With PBE, we obtain for PtPdSi (C2/m) a density of electronic states g(E) within roughly 0.2 eV on either side of the Fermi level of 0.311 states/eV per atom.
Calculations on the (010) surface plane of titanium molybdenum sulfide TiMo2S4 (C2/m) (6.3 Å thick layer) with r²SCAN yield a density of electronic states g(E) within roughly 0.2 eV on either side of the Fermi level of 0.800 states/eV per atom.
Calculations on rutile tungsten(IV) oxide (100) (P42/mnm) (12.5 Å thick layer) with r²SCAN yield a density of electronic states g(E) within roughly 0.2 eV on either side of the Fermi level of 0.255 states/eV per atom.
With PBE, we obtain for the (010) surface plane of scandium niobium silicide ScNbSi2 (Pmc21) (10.4 Å thick layer) a density of electronic states g(E) within roughly 0.2 eV on either side of the Fermi level of 0.698 states/eV per atom.
With PBEsol, we obtain for Heusler VCo2Sn (110) (4.3 Å thick layer) a density of electronic states g(E) within roughly 0.2 eV on either side of the Fermi level of 1.201 states/eV per atom, a spin polarisation of the electronic states near the Fermi level of -0.60 % and a maximum site-projected spin moment of 0.500 μ_B.
Calculations on the (010) surface plane of Na6ZnSn2 intermetallic (C2/m) (8.2 Å thick layer) with PBE+D3(BJ) yield a density of electronic states g(E) within roughly 0.2 eV on either side of the Fermi level of 0.398 states/eV per atom.
Calculations on the (010) surface plane of NiAuSn8 intermetallic (C222) (17.1 Å thick layer) with LDA yield a density of electronic states g(E) within roughly 0.2 eV on either side of the Fermi level of 0.442 states/eV per atom.
With WC, we obtain for ordered Ta0.25Nb0.75S2 (100) (Cmmm) (4.2 Å thick layer) (remark: doubtful) a density of electronic states g(E) within roughly 0.2 eV on either side of the Fermi level of 0.837 states/eV per atom.
With BLYP, we obtain for NbCd3 (Pm-3m) a density of electronic states g(E) within roughly 0.2 eV on either side of the Fermi level of 0.426 states/eV per atom and a ⟨vF⟩ of 4.754 10⁵ m/s.
With LDA, we obtain for the (001) surface of LiTiO2 (I41/amd) (8.4 Å film) a density of electronic states g(E) within roughly 0.2 eV on either side of the Fermi level of 0.257 states/eV per atom.
With PBEsol, we obtain for a (001) film of CoAl2 intermetallic (≈8 Å thick, Al → Ru substitution at the outermost Al sites) a density of electronic states g(E) within roughly 0.2 eV on either side of the Fermi level of 1.243 states/eV per atom, a spin polarisation of the electronic states near the Fermi level of -16.92 % and a maximum site-projected spin moment of 1.161 μ_B.
With LDA, we obtain for the (100) surface plane of strontium scandium silicide SrScSi4 (I-4m2) (4.2 Å thick layer) (remark: doubtful) a density of electronic states g(E) within roughly 0.2 eV on either side of the Fermi level of 0.463 states/eV per atom.